DFT results

At the PBEsol level, KHV2O6 in R3 shows a calculated minimum direct energy gap of 2.222 eV.
At the HSE06 level, tetragonal LiBeP in P4/nmm (+1% biaxial strain parallel to (001)) shows a calculated minimum direct energy gap of 2.308 eV.